Calculated properties

Ca2 Mn1 Pt1 Si1 [Cmcm] by DFT (r2SCAN) => calculated band gap 0.00 eV
As2 Cs1 Ni2 [C2/c] by DFT (r2SCAN) => density 5.76 g/cm³, energy above competing phases 7 meV/atom, cohesive energy 3.61 eV/atom, states at Fermi level 0.41 per eV per atom
Cu1 La2 O6 Tc1 [P2_1/c] by DFT (r2SCAN) => calculated band gap 0.84 eV
ScCuSn [P63mc] by DFT (r2SCAN) => magnetic moment 0.00 μB per atom
ordered BiOBr0.5Cl0.5 [P4mm] by r2SCAN+D4 => formation energy -1.38 eV per atom
Hg1 Pr1 Te3 Tl1 [Cmcm] by hybrid DFT (HSE06) (remark: 4f levels left out) => calculated band gap 1.62 eV
Gd1 Zn2 [Imma] by r2SCAN+rVV10 => magnetic moment 2.58 μB per atom
Co1 Mn1 Se4 [P2/m] by DFT (r2SCAN) => calculated band gap 0.00 eV
Dy1 Ir2 Sb1 [P6_3/mmc] by DFT (PBE) => density 14.10 g/cm³, states at Fermi level 0.72 per eV per atom
Cr5 O8 [R-3m] by DFT (r2SCAN) => largest atomic moment 2.41 μB, magnetisation 0.17 T, size of the spin polarisation at Fermi level 100 %, lead of parallel spins over the best other order -76 meV per magnetic atom
Al1 Ga1 Lu1 [P-6m2] by DFT (r2SCAN) => density 7.90 g/cm³, energy above competing phases 8 meV/atom, cohesive energy 4.17 eV/atom, states at Fermi level 0.32 per eV per atom
MgGa2Te2Br2 [P3m1] by r2SCAN+rVV10 => density 4.71 g/cm³, energy above competing phases 17 meV/atom, cohesive energy 3.22 eV/atom